Calculated properties

DFT-LDA predicts that a substitutional niobium impurity at the tantalum site (Nb_Ta) (next to 4 Mo, 5 Ta and 5 W) in MoTa2W2 (No. 107) (25% Nb doping, +3% biaxial strain in the (001) plane) has a density of states within about 0.4 eV of the Fermi energy of 0.590 states/eV per atom.